First-principles data

Calculations on the (100) facet of AlNbO4 (aluminium niobate) (space group P21) (9.7 Å thin film) with GGA-PBEsol yield an ionization energy of 7.51 eV.
With PBE+D3(BJ), we obtain for a two-dimensional crystal of BrClN2Zr2 (space group R3m) (2-layer slab) (remark: doubtful) an ionization energy of 6.01 eV.
With GGA-PBE, we obtain for the (010) facet of Ta2O5 (tantalum(V) oxide) (space group Pmmn) (19.5 Å thin film) an ionization energy of 5.57 eV.
Calculations on a slab model of the (110) surface of CuCl (cuprous chloride) (ca. 9 Å thick) with PBE+D3(BJ) yield an ionization energy of 5.21 eV.
With LDA, we obtain for a two-dimensional crystal of MoSeTe (space group P-3m1) (2-layer slab) an ionization energy of 5.59 eV.
Calculations on a two-dimensional crystal of ε-gallium(II) telluride (space group P-6m2) (3-layer slab) with rev-vdW-DF2 yield an ionization energy of 4.93 eV. When GaTe (C2/m) is measured, the ionisation energy is 4.95 eV.
With r2SCAN+D3(BJ), we obtain for a two-dimensional crystal of stibnite (antimony(III) sulfide) (1 layer thick) an ionization energy of 5.62 eV.
With GGA-PBE, we obtain for the (11-20) facet of Hg2SSe (space group P3m1) (4.3 Å thin film) an ionization energy of 5.49 eV.
Calculations on the (11-20) facet of Bi2GaIn (space group P3m1) (4.6 Å thin film) with GGA-PBE yield an ionization energy of 4.38 eV.
Calculations on the (010) facet of N2OTi2 (space group Cc) (10.2 Å thin film) with LDA yield an ionization energy of 6.66 eV.
With HSE06, we obtain for the (001) facet of B1 lead(II) selenide (12.4 Å thin film) an ionization energy of 4.80 eV.
With GGA-PBEsol, we obtain for the (010) facet of Ge4Se2SnTe3 (space group Cm) (6.2 Å thin film) an ionization energy of 4.74 eV.
With LDA+U, we obtain for the (100) surface of Sr2ZrTiO6 (space group I4/m) (8.3 Å film) an ionization energy of 6.11 eV.
Calculations on a two-dimensional crystal of PbO (lead monoxide) (space group P4/nmm) (1 layer thick) with r2SCAN+rVV10 yield an ionization energy of 4.97 eV.
With GGA-PBE, we obtain for a two-dimensional crystal of MgIn2Se4 (magnesium indium selenide) (space group R-3m) (1 layer thick) an ionization energy of 5.23 eV.
With r²SCAN, we obtain for a slab model of the (100) surface of Al2As3Ga (~8 Å thick ({110} of the parent cubic lattice), outermost As replaced by P) an ionization energy of 5.68 eV.
Calculations on a two-dimensional crystal of PtS4Sn (space group C2/m) (2-layer slab) with HSE06@PBE yield an ionization energy of 6.61 eV.
Calculations on a two-dimensional crystal of BN (boron nitride) with HSE06@PBE yield an ionization energy of 6.70 eV.
Calculations on the (110) facet of zincblende boron phosphide (11.3 Å thin film) with vdW-DF-C09 yield an ionization energy of 5.51 eV.
With r²SCAN, we obtain for the (110) facet of HfO4Sn (space group I41md) (7.3 Å thin film) an ionization energy of 8.06 eV.
Calculations on the (100) facet of HfTiO4 (hafnium titanate) (space group I-4m2) (7.8 Å thin film) with HSE03 yield an ionization energy of 7.76 eV.
With GGA-PBE, we obtain for the (100) facet of Al3AsP2 (space group Pmn21) (3.9 Å thin film) an ionization energy of 5.91 eV.
With LDA, we obtain for the (001) facet of KNaTe (space group Pnma) (9.2 Å thin film) an ionization energy of 3.71 eV.
Calculations on the (010) facet of BaCClNS (space group P21/m) (9.1 Å thin film) with GGA-PBEsol yield an ionization energy of 5.72 eV.